Computed values

crystal  space group  functional  remark  heat of formation [eV/atom]
Mg2Zn3Al2  C2/m  optB88-vdW  doubtful: it includes the strain energy of another functional's geometry  0.00
HfMo2S6  P-31m  rev-vdW-DF2  -  -1.02
tetragonal Zr4NiP  P4/mcc  GAM  doubtful: it includes the strain energy of another functional's geometry  -0.53
cubic KReCl6  Fm-3m  SevenNet-0 (machine-learned potential)  -  -1.05
orthorhombic CaPb4S5  Immm  DFT-HSE06  doubtful: it includes the strain energy of another functional's geometry  -0.89
cubic CuTeSe  P213  DFT (LDA)  doubtful: it includes the strain energy of another functional's geometry  0.00
rhombohedral Sc4RhPd2Ag  R-3m  DFT-PBEsol  -  -0.77
ReSeTe  P-1  MS-B86bl  doubtful: it includes the strain energy of another functional's geometry  -0.20